Calculated properties

formula, space group, measured, method, pressure coefficient of the highest-frequency mode [cm-1/GPa], Gruneisen parameter of the highest phonon mode, "lowest mode Grüneisen parameter γi, excluding modes below 50 cm-1", bulk modulus B [GPa]
SrCo2Al9, P6/mmm, -, r2SCAN, 7.9, 1.52, 0.54, 91
HoTiSi, P4/nmm, -, r2SCAN, 4.3, 1.32, 0.09, 97
half-Heusler MgNiBi, -, -, r2SCAN, 5.6, 1.90, 1.9, 77
Zr3Fe, C2/m, -, r2SCAN, 2.7, 1.30, -0.7, 99
LaRu2As2, I4/mmm, -, r2SCAN, 2.1, 0.76, -0.7, 99
GeSi64, P-43m, -, r2SCAN, 5.6, 1.06, -1.5, 95
pyrargyrite (Ag3SbS3), -, -, r2SCAN+rVV10, 0.3, 0.03, -0.02, 36
ScZn12, I4/mmm, -, r2SCAN, 5.4, 1.90, 1.7, 97
Cu3AsSeS3, Cm, -, r2SCAN, 7.2, 1.78, -1.3, 77
o-P2O5, -, P2O5 (amorphous): bulk modulus 24.8 GPa (293 K), r2SCAN, 0.2, 0.01, -0.5, 33
Nd3MnGaS7, P63, -, r2SCAN, 7.9, 1.26, 0.2, 61
WSe2, P6_3mc, WSe2 (P63/mmc): bulk modulus 72 GPa, r2SCAN+rVV10, 2.5, 0.28, 0.15, 35
LaInO, P4/nmm, -, r2SCAN, 8.5, 1.14, 0.56, 57